First-principles data

Task: estimate the DFT (PBEsol) result for Hf2NbVO8 (hafnium niobium vanadium oxide) [Cmm2, orthorhombic].
Answer: heat of formation -3.1 eV atom⁻¹

Task: estimate the DFT (PBEsol) result for LiSbTe2 [Imma].
Answer: mass per unit volume 5.834 g/cc, avg. NN distance rNN 2.990 Å, cell parameter a 8.510 Å, b 12.11 Å and lattice parameter c 8.484 Å

Task: estimate the DFT (PBEsol) result for the Mn-Zn compound MnZn3 [Pm-3m, cubic] (on the lattice of MnNi3).
Answer: electronic DOS in a window of about ±0.2 eV centered on the Fermi energy 0.348 states/eV per atom, mean Fermi speed 4.360 10⁵ m/s, spin polarization near the Fermi level 5.48 % and maximum local spin moment 1.518 Bohr magnetons
Experimentally, unstrained MnZn3 (α) has an ordered moment of 2.5 μB (for Mn, neutron diffraction).

Task: estimate the HSE06@PBE result for SnSiO4 [P-421m, tetragonal] (+1.5% biaxial strain in the (001) plane, other dimensions held).
Answer: computed bandgap 3.3 eV

Task: estimate the DFT (PBE) result for YScO3 [P3m1] (remark: doubtful: it includes the strain energy of another functional's geometry).
Answer: heat of formation -3.5 eV atom⁻¹

Task: estimate the vdW-DF result for VPt2Se4Te2 [C2/m, monoclinic] (+1.6% uniaxial strain along [010]).
Answer: computed bandgap 0.0 eV

Task: estimate the r2SCAN+rVV10 result for KNb4O5F [P4/mmm, tetragonal].
Answer: electronic DOS in a window of about ±0.4 eV centered on the Fermi energy 0.202 states/eV per atom

Q: What does DFT (PBE) give for Ga4Ge3 (gallium germanide) [C2/m, monoclinic] (on the lattice of Sn4Ge3)?
A: The electronic DOS in a window of about ±0.2 eV centered on the Fermi energy is 0.510 states/eV per atom.